DFT results

compound & symmetry & theory & lowest q = 0 optical phonon frequency ν_opt (minus sign if imaginary) [cm-1] \\
\hline
Hf2ZrS3Se3 & Cm & PET-OMAD-S+D3(BJ) (machine-learned potential) & 60.14 \\